Compound  Space group  Method  Formation energy [eV/atom]
cubic SrNbSe₃  Pm3̄m, #221  rSCAN  -1.25
Ti3Si  Cmcm  r²SCAN+rVV10  -0.52
cubic CdPo  F4̄3m, #216  PET-MAD-S 1.6 (machine-learned potential)  -0.37
cubic perovskite KCdF₃  -  TPSS  -2.41